First-principles data

At the PET-OMat-S (machine-learned potential) level, Al3PAsSb [P3m1, trigonal] shows a volume of 24.7 Å³ per atom.
According to GGA-PBEsol, InAlO3 [Pm-3m, cubic] has a volume of 10.0 Å³ per atom.